Relaxed structures from a DFT study of Zn on Al's site near the interface of amorphous Al2O3 on amorphous InGa3Zn2O8

They can include metastable forms and reference structures, such as a clean host or a free molecule. Learned potentials proposed many of the starting structures, and made any amorphous part.

A periodic cell (Al103Ga60In20O316Zn41, net moment 1 μB), relaxed in HSE06:
540
Lattice="11 11 0 -11 11 0 0 0 25.3497" pbc="T T T"
Ga -2.648 3.921 0.216
O -3.153 9.344 0.237
O 7.86 9.426 0.249
Ga -2.614 14.976 0.205
O 0.261 9.9 0.296
O 0.284 20.922 0.275
In 2.511 3.877 0.389
In 2.517 14.902 0.399
O 5.526 7.142 0.48
O -5.402 7.184 0.7
Zn -3.513 11.277 0.695
Zn 7.554 11.356 0.726
Zn -7.408 11.703 0.673
Zn 3.573 11.694 0.677
Ga -1.44 9.08 0.943
Ga -5.502 16.171 0.911
Ga -1.416 20.105 0.914
Ga 3.385 7.308 0.98
Ga 5.531 16.242 0.955
Ga 3.44 18.336 0.978
O -2.089 5.482 1.14
O 3.646 5.45 1.13
O -2.029 16.52 1.13
O 3.674 16.467 1.126
In -0.06 6.178 1.234
O 1.478 7.694 1.189
O -5.321 14.119 1.242
O 5.784 14.208 1.207
In -0.012 17.21 1.228
O 1.518 18.735 1.18
O -2.029 2.849 1.597
O -2.034 13.893 1.593
Zn -0.09 13.896 1.65
O 0.333 1.004 1.735
Zn -0.077 2.886 1.66
O 0.322 12.007 1.729
O -8.086 13.301 1.684
O 2.961 13.317 1.678
O -7.722 10.147 1.755
O 3.266 10.146 1.768
Zn -9.562 9.705 1.888
Zn 1.432 9.687 1.893
O -2.032 10.53 2.157
O 8.98 10.56 2.157
O -4.74 11.313 2.212
O 6.272 11.374 2.2
O -1.145 7.787 2.337
O 0.738 15.493 2.335
O -1.136 18.824 2.324
O 0.689 4.495 2.366
Ga -4.979 13.054 2.637
Ga 6.033 13.117 2.624
O 3.943 7.811 2.718
O -5.045 16.54 2.729
Zn -2.702 17.448 2.729
O -5.025 5.524 2.792
Zn -2.721 6.399 2.776
O -7.076 7.829 2.75
O 7.187 8.024 2.962
O -3.764 7.992 3.119
Ga -0.719 11.389 3.125
Ga 10.29 11.399 3.138
Zn -2.312 3.664 3.281
Ga -5.403 7.298 3.334
Zn -2.376 14.709 3.256
Ga 5.598 7.289 3.355
Ga -7.156 9.893 3.463
Ga 3.853 9.911 3.467
In -3.718 9.994 3.49
In 7.283 10.012 3.454
Ga -8.194 13.023 3.466
Ga 2.812 13.032 3.46
O 0.367 9.842 3.593
O 0.371 20.854 3.594
O 0.936 6.745 3.916
O -3.727 13.439 3.933
O -6.367 13.535 3.874
O 7.272 13.456 3.947
O 4.64 13.558 3.863
Zn -6.239 15.568 3.861
Zn 4.758 15.592 3.914
O 0.933 17.744 3.885
Ga -0.309 8.087 3.967
Ga -0.299 19.099 3.958
Ga 1.248 4.835 4.087
Ga 1.246 15.832 4.072
O -8.14 11.366 4.158
O 2.871 11.379 4.165
O -1.008 1.838 4.296
O -2.314 5.231 4.311
Zn 2.793 7.148 4.26
O -1 12.817 4.294
O -2.365 16.275 4.283
Zn 2.788 18.146 4.286
O -5.593 9.747 4.404
O 5.424 9.74 4.385
O 1.749 2.971 4.587
O 3.102 5.227 4.644
O 1.743 13.967 4.577
O 3.083 16.22 4.663
O -8.061 8.921 5.017
O 2.963 8.92 4.995
O -2.405 10.671 4.973
O 8.595 10.671 4.959
Zn -9.413 10.342 5.126
Zn 1.593 10.336 5.115
O -5.888 7.214 5.155
O 5.157 7.219 5.163
Ga -2.704 12.52 5.208
Ga 8.287 12.516 5.217
O -0.984 8.033 5.644
Ga -5.539 13.467 5.572
Ga 5.461 13.464 5.569
O -5.113 15.272 5.592
O 5.892 15.267 5.628
O -0.993 19.029 5.625
O 0.513 4.706 5.832
O 0.499 15.708 5.81
Zn -0.316 2.918 5.877
Zn -0.308 13.91 5.857
Ga -6.413 8.844 5.971
Ga 4.605 8.846 5.97
O -4.371 12.174 6.124
O 6.621 12.162 6.116
In -3.202 4.973 6.213
In -3.214 15.989 6.197
Zn 4.779 5.843 6.405
Zn 4.794 16.861 6.429
O -2.261 2.85 6.51
In 2.421 3.861 6.524
O -2.262 13.869 6.488
In 2.418 14.877 6.517
Zn -0.263 6.348 6.594
Zn -0.273 17.347 6.58
In -1.899 9.578 6.717
In 9.101 9.578 6.71
O 0.594 10.302 6.71
O 4.028 13.454 6.742
O 0.563 21.3 6.706
O -6.962 13.456 6.753
O -6.478 10.436 6.991
O 4.524 10.44 6.985
O -3.915 9.183 7.249
O 7.078 9.178 7.234
Ga -4.711 10.822 7.37
Ga 6.293 10.822 7.38
O 0.947 2.475 7.457
O -1.824 5.724 7.471
O 1.304 7.079 7.499
O 0.946 13.488 7.451
O -1.837 16.734 7.46
O 1.306 18.069 7.48
O 3.597 5.095 7.733
O -4.701 6.013 7.665
O 3.602 16.096 7.737
O -4.715 17.003 7.651
O -6.791 8.044 7.784
O 4.209 8.046 7.774
Ga 0.85 8.771 7.806
Zn -9.515 11.6 7.78
Zn 1.497 11.621 7.771
Ga 0.841 19.759 7.79
O -2.13 11.273 8.085
O 8.851 11.259 8.103
Ga 4.432 12.929 8.448
O -0.894 8.878 8.499
Ga -6.565 12.921 8.458
In -2.967 13.215 8.471
In 8.038 13.217 8.503
O -0.903 19.843 8.473
Zn 2.855 6.7 8.709
Ga -7.146 9.78 8.67
Ga 3.856 9.782 8.662
O -4.884 12.161 8.702
O 6.113 12.171 8.699
Zn 2.86 17.706 8.694
In -4.83 7.828 8.786
In 6.162 7.821 8.773
O -8.972 9.527 8.914
O 2.041 9.517 8.939
O -7.857 11.734 8.886
O 3.143 11.74 8.887
Ga -5.56 15.832 8.949
Ga 5.453 15.837 8.959
O -3.876 3.994 9.073
O -3.888 14.986 9.065
Ga 0.368 2.745 9.228
Zn -2.219 5.134 9.245
Ga 0.363 13.748 9.226
Zn -2.229 16.123 9.226
O -1.349 3.224 9.548
O -1.363 14.216 9.523
O -5.535 9.695 9.638
O 5.471 9.702 9.625
O 0.253 0.878 9.711
O 0.261 11.881 9.707
O -6.522 14.304 9.655
O 4.485 14.306 9.653
Ga -1.397 10.938 9.787
Ga 9.587 10.954 9.809
O 1.607 14.962 9.842
O 1.598 3.958 9.863
Ga -1.504 7.92 9.941
Ga -1.523 18.916 9.921
O -6.136 6.3 9.975
O 4.851 6.297 9.966
O -3.222 7.322 9.979
O -3.238 18.314 9.973
O -0.938 6.244 10.378
Zn -9.072 11.049 10.37
Zn 1.933 11.057 10.377
O -0.954 17.239 10.363
O 2.102 6.909 10.649
Zn -4.708 11.236 10.566
Zn 6.29 11.248 10.563
O -2.783 11.999 10.567
O 8.214 12.028 10.577
O 2.101 17.925 10.629
Ga 3.076 3.351 10.838
Ga 3.08 14.36 10.833
O -1.204 9.485 11.006
O -1.218 20.478 10.992
In 0.721 5.402 11.213
In 0.728 16.423 11.163
O -8.014 9.798 11.34
O 2.977 9.807 11.363
O -8.552 12.747 11.517
O 2.449 12.768 11.537
In -1.834 2.609 11.692
In -1.864 13.58 11.666
Zn -3.159 17.304 11.744
Zn -3.154 6.316 11.752
Ga 4.439 6.358 11.769
Ga 4.451 17.366 11.775
Ga 2.202 8.279 11.908
Ga 2.205 19.281 11.907
O -0.029 14.542 11.985
O 3.57 15.669 12.048
O -0.012 3.554 12.081
O -2.803 4.456 12.148
O 3.57 4.659 12.052
O -5.67 12.015 12.075
O 5.333 12.022 12.075
O -2.79 15.445 12.152
O -4.915 6.913 12.424
O 6.08 6.898 12.418
Zn -7.313 11.146 12.537
Zn 3.697 11.149 12.547
O -0.694 1.067 12.818
Ga 1.083 1.536 12.803
O -0.684 12.098 12.84
Ga 1.098 12.554 12.832
Ga -1.139 20.098 12.846
Ga -1.134 9.102 12.86
O 3.506 7.465 12.984
O -2.49 7.846 12.973
O 0.64 8.331 13.008
O 3.5 18.461 12.986
O -2.496 18.84 12.961
O 0.634 19.316 12.993
O 0.668 5.654 13.311
O 0.63 16.64 13.278
Ga -4.8 12.848 13.422
Ga 6.208 12.859 13.417
Ga 6.748 8.235 13.541
O -9.019 11.054 13.517
O 1.996 11.085 13.538
Ga -4.245 8.243 13.555
O -2.957 13.102 13.62
O 8.049 13.104 13.621
O -4.993 14.658 13.691
O 6.012 14.665 13.695
Al 0.073 15.049 13.701
Al -3.157 4.091 13.839
O -4.416 10.036 13.796
O 6.576 10.027 13.789
Zn -6.867 15.13 13.784
Al -3.165 15.078 13.839
Zn 4.14 15.143 13.779
Al 0.162 4.066 13.851
O 1.385 2.796 14.044
O 1.316 13.861 14.072
Al 0.727 7.07 14.294
Al 0.719 18.048 14.273
O -1.264 10.027 14.444
O 9.729 10.023 14.43
O -1.453 4.022 14.601
Ga -1.534 11.946 14.59
Ga 9.463 11.945 14.577
O -1.44 15.021 14.597
O -3.478 5.607 14.802
Al -7.24 7.494 14.832
Al 3.767 7.499 14.821
O -3.48 16.598 14.798
O 4.226 5.707 15.025
O 4.235 16.706 15.028
O -5.201 7.614 15.102
O 5.794 7.611 15.097
O -7.601 9.297 15.092
O 3.411 9.302 15.094
O -5.458 12.357 15.131
O 5.541 12.356 15.122
Al -8.96 10.474 15.153
Al 2.05 10.478 15.163
O 2.121 6.816 15.283
O -0.643 7.289 15.344
Al -4.492 10.841 15.331
Al 6.503 10.839 15.32
O 2.111 17.778 15.261
O -0.647 18.283 15.323
O 3.333 3.435 15.523
O 3.331 14.43 15.506
Al -5.093 5.793 15.633
Al -5.099 16.79 15.628
Al -2.204 6.5 15.743
Al -2.206 17.496 15.738
Al 1.52 2.519 15.82
Al 1.489 13.515 15.846
O -0.423 1.91 15.878
O 0.86 4.301 15.874
Al 2.562 5.137 15.866
O -2.899 11.373 15.917
O 8.094 11.375 15.91
O -0.419 12.904 15.886
Al 2.582 16.124 15.887
Al -1.011 19.997 15.928
Al -1.013 9.002 15.953
O 0.721 9.658 16.041
O -8.666 11.958 16.048
O 0.71 20.658 16.04
O -2.696 8.224 16.095
O 2.336 11.966 16.05
O 0.889 15.278 16.103
O -2.69 19.224 16.09
Al -6.163 13.699 16.177
Al 4.837 13.701 16.166
Al -1.127 3.571 16.381
Al -1.099 14.573 16.392
O -5.22 9.803 16.525
O 5.782 9.802 16.524
O -5.129 15.128 16.485
O 5.872 15.127 16.486
Al -4.365 8.217 16.744
Al 6.639 8.216 16.735
Al -6.886 9.359 16.731
Al 4.118 9.352 16.735
O -1.938 5.187 16.936
O -2.817 13.871 16.941
O -1.932 16.183 16.922
O -2.825 2.876 16.96
O -6.891 7.647 17.001
O 4.115 7.644 17.023
O -4.24 6.375 17.178
O -4.233 17.38 17.164
Al -3.592 15.417 17.339
Al -3.606 4.425 17.362
Al -2.93 12.216 17.479
Al 8.065 12.214 17.473
O 2.662 5.307 17.611
O -8.042 10.197 17.635
O 2.965 10.2 17.636
O 2.715 16.312 17.625
O -6.602 12.938 17.663
O 4.41 12.946 17.66
O 1.645 2.581 17.767
Al 1.212 9.624 17.77
O 1.641 13.533 17.806
Al 1.207 20.627 17.773
Al -8.227 12.025 17.911
Al 2.78 12.029 17.916
O -0.719 9.119 18.097
O -0.711 20.126 18.12
O -0.576 3.482 18.194
Al 2.946 6.977 18.155
O 1.491 7.963 18.24
O -0.592 14.464 18.217
Al 1.268 15.348 18.243
Al 2.956 17.984 18.152
O 1.495 18.962 18.227
O -4.36 11.622 18.329
O 6.641 11.619 18.336
Al 1.296 4.341 18.354
Al 0.027 1.815 18.525
O -4.066 8.537 18.47
O 6.939 8.538 18.462
O -1.53 11.82 18.485
O 9.464 11.824 18.481
O 0.227 5.734 18.609
O -10 11.23 18.569
O 0.996 11.195 18.604
Al 0.034 12.807 18.561
O 0.217 16.744 18.567
Al -3.653 6.837 18.933
Al -3.647 17.834 18.92
Al -1.436 5.067 18.95
Al -0.152 7.442 18.957
Al -1.425 16.062 18.957
Al -0.149 18.441 18.951
O -3.39 4.784 19.082
O -1.906 6.87 19.076
O -3.387 15.779 19.054
O -1.906 17.866 19.081
Al -5.773 12.543 19.209
Al 5.24 12.561 19.205
Al -1.433 10.253 19.342
Al 9.555 10.257 19.348
Al -4.517 10.07 19.394
Al 6.481 10.065 19.376
O -6.176 9.368 19.645
O 4.832 9.357 19.67
O -7.504 11.924 19.667
O 3.506 11.939 19.66
O 3.549 6.808 19.786
O 3.567 17.814 19.777
O 1.967 15.257 20.032
O 2.01 4.251 20.076
O -4.943 6.437 20.084
O 6.053 6.441 20.067
O -4.996 13.927 20.114
O 6.068 13.909 20.128
O 0.588 1.92 20.233
O -2.927 10.075 20.22
O 8.056 10.071 20.228
O 0.576 12.881 20.271
Al 1.094 11.135 20.488
Al -9.909 11.171 20.463
Al -4.728 15.699 20.476
Al 6.236 15.7 20.517
Al -5.996 7.836 20.625
Al 5.013 7.832 20.635
O -8.816 9.747 20.576
O 2.235 9.734 20.625
O -5.161 11.48 20.624
O 5.805 11.465 20.624
O -1.129 4.712 20.678
O 0.277 7.503 20.677
Al -7.139 10.455 20.677
Al 3.902 10.5 20.676
O -1.089 15.696 20.675
O 0.286 18.506 20.668
Al 3.036 5.512 20.845
O -0.45 10.304 20.769
Al 3.029 16.491 20.788
O -0.46 21.361 20.766
Al 1.416 3.04 21.247
Al 1.405 14.054 21.218
O 4.454 15.59 21.371
O 4.476 4.69 21.489
Al 0.124 5.835 21.531
Al 1.816 8.14 21.542
Al 6.672 12.818 21.478
Al -4.338 12.858 21.465
Al 0.147 16.834 21.533
Al 1.819 19.156 21.521
O -4.65 8.582 21.585
O 6.348 8.559 21.638
O 1.873 6.253 21.933
O 3.706 8.125 21.922
O -7.315 8.235 21.868
Al -3.298 9.565 21.882
Al 7.703 9.564 21.899
O -3.673 15.764 21.889
O 1.908 17.261 21.906
O -3.735 4.879 22.029
O -2.64 13.284 21.966
O 8.341 13.362 21.968
Al -2.047 4.222 22.142
Al -2.031 15.159 22.111
O 2.772 13.437 22.235
O -8.204 13.463 22.25
O -9.886 11.429 22.258
O 1.1 11.377 22.281
O 0.507 3.984 22.39
O 0.532 14.991 22.391
O -6.99 10.938 22.472
O 4.007 10.928 22.495
Al -0.286 10.166 22.587
Al 4.212 14.382 22.643
Al -0.271 21.203 22.579
O -1.812 9.045 22.708
Al -6.756 14.393 22.675
O -1.786 20.092 22.704
O -1.132 6.03 22.775
O 7.207 11.125 22.833
O -5.282 13.44 22.849
O 5.696 13.429 22.837
O -1.083 17.063 22.777
O -3.8 11.054 22.869
O 0.892 8.812 23.042
Al -8.416 11.836 23.034
Al 2.561 11.824 23.042
O 0.919 19.854 23.028
Al -4.363 5.772 23.431
O -5.926 6.41 23.404
Zn -4.305 16.767 23.352
Al -1.682 7.473 23.546
Al -6.715 7.929 23.467
Al -5.531 10.819 23.515
Al 5.484 10.901 23.52
Al -2.491 12.305 23.463
Al 8.54 12.387 23.46
Al -1.645 18.501 23.538
Al 4.25 8.091 23.557
O 4.923 6.453 23.727
O -1.682 3.766 23.936
O -0.967 11.454 23.87
O 10.043 11.507 23.866
O -1.677 14.784 23.92
O -3.353 7.108 24.026
Al 0.081 3.982 24.059
O -5.544 9.151 24.132
Al 0.085 14.991 24.053
O -3.288 18.231 24.06
O 5.481 9.24 24.154
O -6.888 14.491 24.427
O 4.101 14.501 24.401
O 2.963 19.033 24.63
O 2.925 8.158 24.69
O -8.843 11.576 24.686
O 2.141 11.566 24.697
O -4.325 4.58 24.812
Al 1.088 8.415 24.796
Al -5.2 13.604 24.79
Al 5.757 13.631 24.77
Al 1.136 19.416 24.773
O -5.826 11.864 24.902
O 5.16 11.911 24.919
O -3.409 12.856 24.873
O 7.58 12.93 24.859
O -4.326 15.467 24.907
O 0.955 5.16 25.014
O -0.683 7.712 24.995
Al -4.362 8.188 25.045
Al 6.687 8.247 25.027
O 0.972 16.162 25.008
O -0.635 18.739 24.988
O 0.566 2.614 25.069
O 0.55 13.609 25.061
Al 0.449 0.769 25.217
Al 0.427 11.764 25.215
